Computed values

1. tetragonal cerium iron cobalt phosphide CeFeCoP2(100) surface (space group I-4m2, #119), thickness t = 5.6 Å: PBE (remark: doubtful) electron work function 3.87 eV
2. HfMoN2 (space group P-6m2), (11-20) surface, 5.9 Å film: PET-OMat-S (machine-learned potential) specific surface energy 1.80 J m⁻²
3. hexagonal GeSb2Te4 (space group R-3m), (10-11) surface, 3.7 Å film: r²SCAN electron work function 5.02 eV
4. trigonal In2AlPAs2 (space group P3m1, #156), neutral In-site vacancy (V_In) (next to 1 As and 3 P), 24-site supercell: PBE mean outward relaxation of the nearest neighbours around the defect -0.166 angstrom, maximum host-atom displacement Δr_max 0.178 angstrom
5. orthorhombic vanadium chloride V2Cl(001) surface (space group C222, #21), thickness t = 5.7 Å: LDA D(E) averaged from about 0.2 eV below to about 0.2 eV above EF 2.430 states/eV per atom
6. monoclinic RbH2PO4 (space group P21/m, #11): PBE average distance d_avg from Rb to the 4 nearest atoms 3.032 angstrom
7. trigonal In2GaP2Sb(11-20) surface (space group P3m1, #156), thickness t = 6.4 Å: PBE mean nearest-neighbour distance 2.538 angstrom, film thickness (nucleus to nucleus) 5.314 angstrom, separation of the closest pair of atoms 2.395 angstrom
8. trigonal palladium silicide Pd2Si (space group P31m, #157), neutral Pd-on-Si antisite (Pd_Si) (site 1 of 2), supercell of 27 atoms, under silicon-rich conditions: PET-MAD-S 1.6 (machine-learned potential) ΔEf 2.51 eV